| compound | system | theory | remark | ¹⁷O C_Q [MHz] |
|---|---|---|---|---|
| a-InGaZnO4 at a low density of 5.24 g/cm³ | O atom (bonded to 1 In, 1 Ga and 2 Zn at 1.84 to 2.57 Å), defect-free, quenched sample 1 | HSE06 on r2SCAN geometries | such values missed their lab check; a learned potential made the glass | 2.47 |